Calculated properties

- Sr$_2$Rh$_3$PdGe$_4$ (space group P$\bar{4}$m2), neutral Rh vacancy defect ($\mathrm{Vac_{Rh}}$) (5-fold site), 30-atom cell: r2SCAN near-Fermi-level density of states (DOS, window half-width ≈ 0.4 eV) 0.568 states/eV per atom
- Zr3FeSi3 (space group C2/m), Ga substituting for Si (next to 3 Fe), 1 in 18: HSEsol near-Fermi-level density of states (DOS, window half-width ≈ 0.4 eV) 0.322 states/eV per atom
- PdNi$_5$Se$_8$ (space group I$\bar{4}$m2), neutral Pd antisite on the Se site ($\mathrm{Pd_{Se}}$) (next to 4 Ni), 28-atom cell: PBEsol near-Fermi-level density of states (DOS, window half-width ≈ 0.4 eV) 0.546 states/eV per atom
- HfPdGe (space group P31m), substitutional Sb impurity at the Ge site ($\mathrm{Sb_{Ge}}$) (next to 6 Hf and 3 Pd), 1 in 9: optPBE-vdW near-Fermi-level density of states (DOS, window half-width ≈ 0.4 eV) 0.362 states/eV per atom
- LaFeCoB$_2$ (space group I$\bar{4}$m2), neutral La vacancy defect ($\mathrm{Vac_{La}}$), 25-atom cell: PBEsol near-Fermi-level density of states (DOS, window half-width ≈ 0.4 eV) 0.645 states/eV per atom
- Co$_3$NiGe$_8$ (space group C2), neutral Co antisite on the Ge site ($\mathrm{Co_{Ge}}$) (site 1 of 4), 36-atom cell: PBEsol near-Fermi-level density of states (DOS, window half-width ≈ 0.4 eV) 0.492 states/eV per atom, spin polarization near the Fermi level -11.22 %, M$_{tot}$ per cell 1.926 μ_B, maximum local spin moment 1.274 μ_B
- Zr3C2Si (space group P63/mmc), neutral O interstitial, 36-atom cell: HSE12s near-Fermi-level density of states (DOS, window half-width ≈ 0.4 eV) 0.250 states/eV per atom
- Pt7Ni (space group Fm-3m): r2SCAN near-Fermi-level density of states (DOS, window half-width ≈ 0.4 eV) 1.265 states/eV per atom, spin polarization near the Fermi level -29.36 %, maximum local spin moment 1.128 μ_B
- TiRh$_5$As (space group P4/mmm), neutral Rh antisite on the Ti site ($\mathrm{Rh_{Ti}}$), 28-atom cell: vdW-DF3-opt2 near-Fermi-level density of states (DOS, window half-width ≈ 0.4 eV) 0.885 states/eV per atom
- Mn3Ge (space group Pm-3n): LDA near-Fermi-level density of states (DOS, window half-width ≈ 0.4 eV) 1.528 states/eV per atom, spin polarization near the Fermi level 19.79 %, maximum local spin moment 0.489 μ_B; vs observed: Mn3Ge (D0_19, P63/mmc): ordered moment = 2.4 μB (for Mn, 77 K, composition Mn3.4Ge)
- IrRhNi$_2$ (space group I$\bar{4}$m2): HSE12 near-Fermi-level density of states (DOS, window half-width ≈ 0.4 eV) 0.616 states/eV per atom
- ordered HfTa$_{0.5}$Nb$_{0.5}$O$_4$ (space group Cmm2), neutral O vacancy defect ($\mathrm{Vac_{O}}$) (site 4 of 4), 24-atom cell: HSE06 (remark: doubtful: the average over energy may be far from the value at the Fermi level itself, and can even change the other way) near-Fermi-level density of states (DOS, window half-width ≈ 0.4 eV) 0.162 states/eV per atom